First-principles data

compound  system  method  remark  potential energy of interaction with the atoms 2 Å apart [eV]  potential energy of interaction with the atoms 2.2 Å apart [eV]
Ti–Ge pair (neutral atoms, isolated)  lowest-lying state found, measured from the free-atom dissociation limit  scalar-relativistic LDA  not checked against measurements  -2.644  -3.206